First-principles data

Compound & Space group & Functional & Remark & Result \\
\hline
LaRu2CP & Cmcm, #63 & DFT (r2SCAN) & - & C11 250 GPa; C12 125 GPa; C13 129 GPa; C22 373 GPa; C23 111 GPa; C33 300 GPa \\
PuBr3F & P1, #1 & r²SCAN+rVV10 & - & effective mass of electrons at an angle of 14° to [110] 34 m₀ \\
ScMgPtGa & F-43m, #216 & DFT (r2SCAN) & - & N(EF) including spin-orbit coupling 0.45 per eV per atom \\
HfTaV2Ge2 & P4mm, #99 & DFT (r2SCAN) & - & Im ε_inter at ħω = 0.5 eV 61; Im ε_inter at ħω = 0.75 eV 52; Im ε_inter at ħω = 1 eV 36; Im ε_inter at ħω = 1.25 eV 31; Im ε_inter at ħω = 1.5 eV 27; Im ε_inter at ħω = 2 eV 23 \\
C12H8O3 & P-1 & r²SCAN+rVV10 shifted to the HSE06 gap & - & threshold energy for direct absorption of 1 per micrometer 3.56 eV; computed blueshift of the absorption onset from the bandgap 0.06 eV; threshold energy for direct absorption of 10 per micrometer 3.79 eV; direct-transition absorption coefficient α(589 nm) 0.00 per μm; photovoltaic efficiency limit of a 0.5 μm film from direct optical transitions 1.0 % \\
BaEu(CN2)Br2 & Cm, #8 & DFT (r2SCAN) & - & effective valence band density of states (300 K) 1.5e+21 per cm³; separation of the two highest valence bands in the VBM spin channel 0.01 eV \\
Cu4Au3Ga & Immm, #71 & DFT (r2SCAN) & - & nearest-neighbour Cu–Cu distance 2.54 Å; closest Cu–Au contact distance 2.64 Å; closest Au–Ga contact distance 2.69 Å \\
V6RuIr5 & Cmmm & DFT (r2SCAN) & - & maximum integrated spin magnetization within an atomic sphere 0.84 Bohr magnetons; altermagnetic stabilisation energy, min E_other − min EAM -8.4 meV per magnetic atom \\
Ca3LaZn4 & P4/mmm & DFT (r2SCAN) & - & lightness (L*) 84; CIELAB red-green coordinate a* -8; b* coordinate in CIELAB colour space 6; CIELAB chroma 10 \\
NaSi3As3 & Pbam & DFT (r2SCAN) & - & r2SCAN-calculated gap in the absence of spin-orbit effects 1.69 eV \\
V3Te4 & C2/m, #12 & DFT (r2SCAN) & - & N(EF) 0.60 per eV per atom \\
ZrSiTe4 & Cmc2_1, #36 & r²SCAN+rVV10 & - & ΔEf -0.57 eV/atom \\
FeNiB & Pnma, #62 & DFT (r2SCAN) & - & plasma frequency ωp 3.48 eV; RMS Fermi velocity 3.34 ×10⁵ m/s; ρλ 18.3 ×10⁻¹⁶ Ω m²; ωp,min 2.85 eV; ωp,max 3.95 eV; figure of merit ρλ along the optimal transport axis 14.4 ×10⁻¹⁶ Ω m² \\
PaCBr & C2/m, #12 & r²SCAN+rVV10 & - & volume per atom 21.6 Å³ per atom \\
MgPd9Sn2 & P4/mmm, #123 & DFT (r2SCAN) & metallic, and in good metals electrons carry most of the heat & bulk-to-shear modulus ratio 3.31; longitudinal elastic wave velocity (vl) 4.55 km/s; transverse elastic wave velocity vt 2.11 km/s; Debye velocity 2.38 km/s; Debye temp. 282 K; minimum lattice contribution to the thermal conductivity 0.78 W/(m·K) \\
BaAg(CO3)2 & C2/c, #15 & DFT (r2SCAN) & - & average QTAIM charge of Ag 1.05 e; average QTAIM charge of Ba 1.70 e; average QTAIM charge of C 2.35 e; average QTAIM charge of O -1.24 e \\
Li4PtTiO6 & C2 & hybrid DFT (HSE06) & - & computed band gap Eg 3.99 eV \\
ScNiAuIn & F-43m & DFT (r2SCAN) & - & Im ε_inter at ħω = 3 eV 12; Im ε_inter at ħω = 5 eV 8.1 \\
Li4Hg3Bi & I4/mmm & DFT (r2SCAN) & - & real part of the dielectric constant at a wavelength of 633 nm -20; imaginary relative permittivity (2nk) at 633 nm 24 \\
Co2Ga9 & P2_1/c, #14 & DFT (r2SCAN) & - & Co 3d orbital occupancy per atom 8.0; centroid of the occupied Co 3d PDOS (EF = 0) -2.02 eV; Ga 4s orbital occupancy per atom 1.1; centroid of the occupied Ga 4s PDOS (EF = 0) -6.33 eV; Ga 4p orbital occupancy per atom 2.0; centroid of the occupied Ga 4p PDOS (EF = 0) -4.44 eV \\
Fr3MoF6 & Fm-3m & r²SCAN+U shifted to the HSE06 gap & - & static index of refraction (electronic only) 1.60; optical dielectric constant 2.58; refractive index at 589 nm 1.62; V-number 56; threshold energy for direct absorption of 1 per micrometer 5.10 eV; computed blueshift of the absorption onset from the bandgap 2.03 eV \\
Ni2Pd5 & C2/c, #15 & DFT (r2SCAN) & - & volume per atom 14.0 Å³ per atom \\
Cu2Au2Zn & C2/m & DFT (r2SCAN) & - & optical reflectivity R at 450 nm 46 %; optical reflectivity R at 550 nm 66 %; optical reflectivity R at 633 nm 85 %; optical reflectivity R at 650 nm 87 % \\
Na3NpV2S6 & C2/m, #12 & r²SCAN shifted to the HSE06 gap & - & refractive index (589 nm, nearly ⊥ ab plane) 2.33; index of refraction at 4° to the a-axis for a wavelength of 589 nm 2.88; index of refraction along b at a wavelength of 589 nm 3.16 \\
Sr3MgTa2O9 & P-3m1 & DFT (r2SCAN) & - & bandgap pressure coefficient αP 6.0 meV/GPa; computed volumetric deformation potential of the energy gap -0.93 eV; computed direct-gap volume deformation potential aV -1.40 eV; bulk modulus of elasticity 155 GPa \\
K2SnAs2S6 & P-3 & r²SCAN+rVV10 shifted to the HSE06 gap & - & real part of the refractive index at 589 nm with the electric field perpendicular to c 2.91; refractive index at 589 nm for light polarized along c 2.35 \\
Sc2Te3 & R-3, #148 & r²SCAN shifted to the HSE06 gap with spin–orbit coupling & - & real part of the refractive index at 589 nm with the electric field perpendicular to c 4.09; refractive index at 589 nm for light polarized along c 3.41 \\
KMo2S4 & P2, #3 & DFT (r2SCAN) & - & closest Mo–S contact distance 2.37 Å; closest K–S contact distance 3.10 Å \\
double perovskite Ca2InSbO6 & - & r²SCAN shifted to the HSE06 gap & - & static index of refraction (electronic only) 1.91; optical dielectric constant 3.67; refractive index at 589 nm 1.95; long-wavelength Δn 0.012; optical birefringence at 589 nm 0.012; V-number 35 \\
SrIrAl3 & Imma, #74 & DFT (r2SCAN) & - & optical reflectivity R at 450 nm 48 %; optical reflectivity R at 550 nm 46 %; optical reflectivity R at 633 nm 49 %; optical reflectivity R at 650 nm 49 % \\
As2OS2 & P-1, #2 & r²SCAN+rVV10 & - & bulk-to-shear modulus ratio 1.39; longitudinal elastic wave velocity (vl) 3.25 km/s; transverse elastic wave velocity vt 1.97 km/s; Debye velocity 2.17 km/s; Debye temp. 238 K; minimum lattice contribution to the thermal conductivity 0.54 W/(m·K) \\
HfNiZn2 & Cmcm, #63 & DFT (r2SCAN) & - & ΔEf -0.29 eV/atom \\